Calculated properties

BaLaSb (space group I4/mmm) was studied in r2SCAN+rVV10, where its energy of formation equals -1.09 eV per atom.
Rb₂ZrAs₂ (space group P3̄m1, #164) was studied in r2SCAN+rVV10, where its energy of formation equals -0.69 eV per atom.